Simulation summary

[LAK with a full core hole on r²SCAN geometries] a-InGaZnO4 model prepared by cooling at 3 K/ps, O atom (neighbours Ga at 1.83 Å (which has 4 O), Zn at 1.93 Å (5 O), In at 2.05 Å (5 O)), quenched sample no. 3, free of defects, convolved with a 1 eV broadening function, energies calibrated on the observed peak of ZnO (remark: not checked against measurements; a learned potential made the glass): X-ray absorption cross-section σ at O K-edge peak 1 of 3 = 1.22 Mb, oxygen K-edge photoabsorption cross section at peak 2 of 3 = 0.40 Mb, σ_abs at the 3rd of 3 O K-edge peaks = 0.37 Mb